Calculated properties

CoMg4 (space group No. 221)
functional: PET-OMat-S (machine-learned potential)
isotropic Poisson ratio (VRH): 0.395

UNiSb2 (space group No. 129), (100) surface, 8.6 Å thick film
functional: GGA-PBEsol
density of states N(E) averaged over approximately E_F ± 0.2 eV: 2.050 states/eV per atom
spin polarisation of the electronic states near the Fermi level: 63.80 %
largest atomic spin magnetic moment: 2.030 Bohr magnetons

AuSnBi (space group No. 156)
functional: PET-OMat-S (machine-learned potential)
volume: 27.5 Å³/atom

WCo5Al4 (space group No. 123)
functional: SG4
density of states N(E) averaged over approximately E_F ± 0.2 eV: 0.461 states/eV per atom

PdAu7Ag4 (space group No. 2), neutral Au vacancy (site 3 of 4), supercell size: 24 atoms
functional: r²SCAN
mean outward displacement of first-shell atoms from the defect site: -0.038 Å
largest host-atom relaxation distance: 0.080 Å

BaCuSb (space group No. 194), (11-20) surface, 9.1 Å thick film
functional: r²SCAN
EA: 2.48 eV

Ca4PbTe5 (space group No. 139)
functional: r2SCAN+rVV10
formation enthalpy: -1.63 eV/atom

Mo2Ir3Pt3 (space group No. 6)
functional: GGA-PBEsol
density of states N(E) averaged over approximately E_F ± 0.4 eV: 0.990 states/eV per atom
E_mix (ref. MoIr3 and MoPt3, both P63/mmc): 67.78 meV per atom

GaAl2N3 (space group No. 119), (100) surface, 4.7 Å thick film
functional: HISS
EA: 3.08 eV

Ta2W3Mo2 (space group C2/m), neutral Mo-on-W antisite (8-fold site), 28-atom cell, from the pure elements
functional: OFR2
remark: doubtful: it includes the strain energy of another functional's geometry
formation energy E_f: -0.04 eV

LaCuAlSi2 (space group I-4m2)
functional: PET-OMat-S (machine-learned potential)
volume: 18.2 Å³/atom

Ti5Si3 (space group No. 193), Na atom occupying a Si lattice site, substitution level 1/12
functional: r²SCAN
density of states N(E) averaged over approximately E_F ± 0.4 eV: 0.748 states/eV per atom

Ta5TiC5Si (space group No. 8), O atom occupying a C lattice site (site 4 of 5), O doping level: 20%
functional: PBEsol+DMFT
maximum long-time d-shell magnetic moment in the paramagnetic phase: 0.010 Bohr magnetons
max. d-shell μ_inst: 1.525 Bohr magnetons

VH4O2Cl2 (space group No. 12)
functional: HSE
remark: not the ground state
largest atomic spin magnetic moment: 2.222 Bohr magnetons

Cu7Al3 (space group No. 12), (110) surface, 14.3 Å thick film
functional: r²SCAN
remark: doubtful: the cells may differ in a second way, such as a distortion that only some of them made, so their differences needn't come from the stated change
work function φ: 4.63 eV

Mo2VO6 (space group No. 136), neutral O vacancy (site 1 of 2), supercell size: 36 atoms
functional: DFT-LDA
density of states N(E) averaged over approximately E_F ± 0.4 eV: 0.544 states/eV per atom
spin polarisation of the electronic states near the Fermi level: 32.02 %
total spin magnetic moment of the cell: 4.872 Bohr magnetons
largest atomic spin magnetic moment: 1.102 Bohr magnetons